DFT results

GaN (space group P63mc) with 1.39% Be occupancy of the Ga sites (6.1×10²⁰ Be atoms per cm³), periodic array of neutral dopants, at the undoped r2SCAN lattice, no spin-orbit coupling; LAK on r2SCAN geometries (remark: the same calculation in HSE06 missed its lab check); optical band gap widening: 0.146 eV; optical effective mass of holes m*_opt: 1.52 m0; unscreened free-carrier plasma energy: 0.743 eV
Ge (Fd-3m) with P on 3.12% of the Ge sites (1.4×10²¹ cm⁻³), periodic array of neutral dopants, at the undoped r2SCAN lattice, no spin-orbit coupling, conduction band edge taken at L; LAK on r2SCAN geometries (remark: the same calculation in HSE06 missed its lab check; the sampled k-points may miss some valleys); absorption-edge upshift ΔE (undoped host + jellium, same electron concentration n): 0.470 eV; m*_opt (undoped host + jellium, same electron concentration): 0.214 m0; unscreened Drude plasma energy with the dopants replaced by jellium at the same free-electron density: 2.97 eV
β-Ga2O3 (space group C2/m) doped with 9.5×10²⁰ cm⁻³ F substituting for 1.67% of the O, periodic array of neutral dopants, site beside 3 Ga (1 of them tetrahedral), at the undoped r2SCAN lattice, site symmetry m, no spin-orbit coupling; LAK on r2SCAN geometries (remark: the same calculation in HSE06 missed its lab check; another form is close in energy, and other methods may prefer it); optical bandgap increase with E_F raised rigidly in the undoped host bands to give the same electron count: 1.027 eV; optical mass for the same number of electrons added to the frozen bands of the undoped host: 0.427 m0; ħω_p (unscreened, undoped host in the RBA, equal electron density): 1.75 eV
GaAs (space group F-43m) doped with Sn to 1.4×10²¹ cm⁻³ (6.25% substitution of Ga), periodic array of neutral dopants, at the undoped r2SCAN lattice, no spin-orbit coupling; HSE06 on r2SCAN geometries (remark: this method missed its lab check; the sampled k-points may miss some valleys); absorption-edge upshift ΔE (undoped host + jellium, same electron concentration n): 0.875 eV; m*_opt (undoped host + jellium, same electron concentration): 0.233 m0; unscreened Drude plasma energy with the dopants replaced by jellium at the same free-electron density: 2.85 eV
InGaZnO4 (R3m) doped with hydrogen to 7.7×10²⁰ atoms/cm³ (1.56% of the oxygen sites), crystal with Ga and Zn in separate layers, periodic array of neutral dopants, site beside 1 Ga and 3 Zn, at the undoped r2SCAN lattice, no spin-orbit coupling; LAK on r2SCAN geometries (remark: the same calculation in HSE06 missed its lab check); optical bandgap increase with E_F raised rigidly in the undoped host bands to give the same electron count: 0.979 eV; optical mass for the same number of electrons added to the frozen bands of the undoped host: 0.394 m0; ħω_p (unscreened, undoped host in the RBA, equal electron density): 1.64 eV
0.781 at.% B-substituted Ge (Fd-3m, impurity density 3.4×10²⁰ cm⁻³), periodic array of neutral dopants, at the undoped r2SCAN lattice, no spin-orbit coupling, conduction band edge taken at L; LAK on r2SCAN geometries (remark: the same calculation in HSE06 missed its lab check); optical band gap widening: 0.386 eV; optical effective mass of holes m*_opt: 0.281 m0; unscreened free-carrier plasma energy: 1.29 eV
ZnO (space group P63mc) with 1.39% F occupancy of the O sites (5.9×10²⁰ F atoms per cm³), periodic array of neutral dopants, at the undoped r2SCAN lattice, no spin-orbit coupling; DFT (r2SCAN) (remark: the same calculation in HSE06 missed its lab check); optical bandgap increase with E_F raised rigidly in the undoped host bands to give the same electron count: 0.956 eV; optical mass for the same number of electrons added to the frozen bands of the undoped host: 0.395 m0; ħω_p (unscreened, undoped host in the RBA, equal electron density): 1.43 eV
In2O3 (Ia-3) with Zr on 3.12% of the In sites (9.5×10²⁰ cm⁻³), periodic array of neutral dopants, site beside 6 O, at the undoped r2SCAN lattice, site symmetry 2, no spin-orbit coupling; HSE06 on r2SCAN geometries (remark: this method missed its lab check; another form is close in energy, and other methods may prefer it); optical bandgap increase with E_F raised rigidly in the undoped host bands to give the same electron count: 1.213 eV; optical mass for the same number of electrons added to the frozen bands of the undoped host: 0.375 m0; ħω_p (unscreened, undoped host in the RBA, equal electron density): 1.87 eV
β-Ga2O3:I (C2/m) with [I] = 1.6×10²¹ cm⁻³ (2.78% of the O sites), periodic array of neutral dopants, site beside 3 Ga (1 of them tetrahedral), at the undoped r2SCAN lattice, no spin-orbit coupling; HSE06 on r2SCAN geometries (remark: this method missed its lab check; forms that distort the whole host were lower); optical bandgap increase with E_F raised rigidly in the undoped host bands to give the same electron count: 1.395 eV; optical mass for the same number of electrons added to the frozen bands of the undoped host: 0.466 m0; ħω_p (unscreened, undoped host in the RBA, equal electron density): 2.17 eV
bulk GaN (P63mc) in which beryllium occupies 6.25% of the gallium positions (impurity density 2.7×10²¹ cm⁻³), periodic array of neutral dopants, at the undoped r2SCAN lattice, no spin-orbit coupling; HSE06 on r2SCAN geometries (remark: this method missed its lab check); Burstein–Moss shift of the undoped host at the same hole concentration in the rigid-band approximation: 0.499 eV; optical effective mass of the undoped host at the same hole concentration in the rigid-band approximation: 1.36 m0; unscreened plasma energy of the undoped host in the rigid-band approximation at the same hole concentration: 1.67 eV
GaN (space group P63mc) with 1.39% Te occupancy of the N sites (6.1×10²⁰ Te atoms per cm³), periodic array of neutral dopants, at the undoped r2SCAN lattice, no spin-orbit coupling; TASK on r2SCAN geometries (remark: the same calculation in HSE06 missed its lab check); optical bandgap increase with E_F raised rigidly in the undoped host bands to give the same electron count: 1.070 eV; optical mass for the same number of electrons added to the frozen bands of the undoped host: 0.363 m0; ħω_p (unscreened, undoped host in the RBA, equal electron density): 1.52 eV
bulk ZnO (P63mc) in which lanthanum occupies 2.78% of the zinc positions (impurity density 1.2×10²¹ cm⁻³), periodic array of neutral dopants, at the undoped r2SCAN lattice, no spin-orbit coupling; TASK on r2SCAN geometries (remark: the same calculation in HSE06 missed its lab check); optical bandgap increase with E_F raised rigidly in the undoped host bands to give the same electron count: 1.281 eV; optical mass for the same number of electrons added to the frozen bands of the undoped host: 0.460 m0; ħω_p (unscreened, undoped host in the RBA, equal electron density): 1.88 eV
P42/mnm phase of SnO2 containing 1.7×10²¹ molybdenum atoms per cm³ in place of 6.25% of its tin atoms, periodic array of neutral dopants, at the undoped r2SCAN lattice, no spin-orbit coupling; DFT (r2SCAN) (remark: the same calculation in HSE06 missed its lab check; dopant states pin the Fermi level, so the carrier count is an estimate); optical bandgap increase with E_F raised rigidly in the undoped host bands to give the same electron count: 0.248 eV; optical mass for the same number of electrons added to the frozen bands of the undoped host: 0.247 m0; ħω_p (unscreened, undoped host in the RBA, equal electron density): 0.538 eV
tin-doped In2O3 (Ia-3) with [Sn_In] = 1.9×10²¹ cm⁻³ (6.25% of that sublattice), periodic array of neutral dopants, site beside 6 O, at the undoped r2SCAN lattice, site symmetry -3, no spin-orbit coupling; TASK on r2SCAN geometries (remark: the same calculation in HSE06 missed its lab check; another form is close in energy, and other methods may prefer it); optical bandgap increase with E_F raised rigidly in the undoped host bands to give the same electron count: 1.623 eV; optical mass for the same number of electrons added to the frozen bands of the undoped host: 0.461 m0; ħω_p (unscreened, undoped host in the RBA, equal electron density): 2.39 eV
GaN (P63mc) with O on 6.25% of the N sites (2.7×10²¹ cm⁻³), periodic array of neutral dopants, at the undoped r2SCAN lattice, no spin-orbit coupling; TASK on r2SCAN geometries (remark: the same calculation in HSE06 missed its lab check); optical bandgap increase with E_F raised rigidly in the undoped host bands to give the same electron count: 2.227 eV; optical mass for the same number of electrons added to the frozen bands of the undoped host: 0.603 m0; ħω_p (unscreened, undoped host in the RBA, equal electron density): 2.51 eV
R3m InGaZnO4 with 11.1% of the Ga atoms replaced by W (1.4×10²¹ cm⁻³), crystal with Ga and Zn in separate layers, periodic array of neutral dopants, at the undoped r2SCAN lattice, site symmetry m, no spin-orbit coupling; DFT (r2SCAN) (remark: the same calculation in HSE06 missed its lab check; another form is close in energy, and other methods may prefer it); optical bandgap increase with E_F raised rigidly in the undoped host bands to give the same electron count: 1.350 eV; optical mass for the same number of electrons added to the frozen bands of the undoped host: 0.467 m0; ħω_p (unscreened, undoped host in the RBA, equal electron density): 2.01 eV
GaAs (space group F-43m) doped with 3.4×10²⁰ cm⁻³ Se occupying 1.56% of the As sublattice, periodic array of neutral dopants, at the undoped r2SCAN lattice, no spin-orbit coupling; TASK on r2SCAN geometries (remark: the same calculation in HSE06 missed its lab check); optical bandgap increase with E_F raised rigidly in the undoped host bands to give the same electron count: 0.592 eV; optical mass for the same number of electrons added to the frozen bands of the undoped host: 0.189 m0; ħω_p (unscreened, undoped host in the RBA, equal electron density): 1.58 eV
InGaZnO4 (R3m) doped with niobium to 7.7×10²⁰ atoms/cm³ (6.25% of the zinc sites), crystal with Ga and Zn in separate layers, periodic array of neutral dopants, at the undoped r2SCAN lattice, no spin-orbit coupling; TASK on r2SCAN geometries (remark: the same calculation in HSE06 missed its lab check; dopant states pin the Fermi level, so the carrier count is an estimate); optical bandgap increase with E_F raised rigidly in the undoped host bands to give the same electron count: 1.039 eV; optical mass for the same number of electrons added to the frozen bands of the undoped host: 0.421 m0; ħω_p (unscreened, undoped host in the RBA, equal electron density): 1.76 eV
In2O3 (Ia-3) doped with germanium to 9.5×10²⁰ cm⁻³ (3.12% of the indium sites), periodic array of neutral dopants, site beside 6 O, at the undoped r2SCAN lattice, site symmetry -3, no spin-orbit coupling; LAK on r2SCAN geometries (remark: the same calculation in HSE06 missed its lab check; another form is close in energy, and other methods may prefer it); optical bandgap increase with E_F raised rigidly in the undoped host bands to give the same electron count: 1.184 eV; optical mass for the same number of electrons added to the frozen bands of the undoped host: 0.392 m0; ħω_p (unscreened, undoped host in the RBA, equal electron density): 1.83 eV
In2O3 (Ia-3) with Ta on 3.12% of the In sites (9.5×10²⁰ cm⁻³), periodic array of neutral dopants, site beside 6 O, at the undoped r2SCAN lattice, site symmetry 2, no spin-orbit coupling; HSE06 on r2SCAN geometries (remark: this method missed its lab check; another form is close in energy, and other methods may prefer it); optical bandgap increase with E_F raised rigidly in the undoped host bands to give the same electron count: 1.735 eV; optical mass for the same number of electrons added to the frozen bands of the undoped host: 0.440 m0; ħω_p (unscreened, undoped host in the RBA, equal electron density): 2.45 eV
P42/mnm phase of SnO2 containing 1.7×10²¹ arsenic atoms per cm³ in place of 6.25% of its tin atoms, periodic array of neutral dopants, at the undoped r2SCAN lattice, no spin-orbit coupling; HSE06 on r2SCAN geometries (remark: this method missed its lab check); optical bandgap increase with E_F raised rigidly in the undoped host bands to give the same electron count: 1.856 eV; optical mass for the same number of electrons added to the frozen bands of the undoped host: 0.430 m0; ħω_p (unscreened, undoped host in the RBA, equal electron density): 2.35 eV
GaAs (space group F-43m) doped with 8.1×10²⁰ cm⁻³ Si occupying 3.7% of the Ga sublattice, periodic array of neutral dopants, at the undoped r2SCAN lattice, no spin-orbit coupling; LAK on r2SCAN geometries (remark: the same calculation in HSE06 missed its lab check; the sampled k-points may miss some valleys); absorption-edge upshift ΔE (undoped host + jellium, same electron concentration n): 0.651 eV; m*_opt (undoped host + jellium, same electron concentration): 0.217 m0; unscreened Drude plasma energy with the dopants replaced by jellium at the same free-electron density: 2.27 eV
GaN (space group P63mc) with 2.08% Te occupancy of the N sites (9.2×10²⁰ Te atoms per cm³), periodic array of neutral dopants, at the undoped r2SCAN lattice, no spin-orbit coupling; HSE06 on r2SCAN geometries (remark: this method missed its lab check); optical bandgap increase with E_F raised rigidly in the undoped host bands to give the same electron count: 1.324 eV; optical mass for the same number of electrons added to the frozen bands of the undoped host: 0.406 m0; ħω_p (unscreened, undoped host in the RBA, equal electron density): 1.76 eV
1.56 at.% Sb-substituted Ge (Fd-3m, impurity density 6.8×10²⁰ cm⁻³), periodic array of neutral dopants, at the undoped r2SCAN lattice, no spin-orbit coupling, conduction band edge taken at L; DFT (r2SCAN) (remark: the same calculation in HSE06 missed its lab check); optical bandgap increase with E_F raised rigidly in the undoped host bands to give the same electron count: 0.504 eV; optical mass for the same number of electrons added to the frozen bands of the undoped host: 0.167 m0; ħω_p (unscreened, undoped host in the RBA, equal electron density): 2.37 eV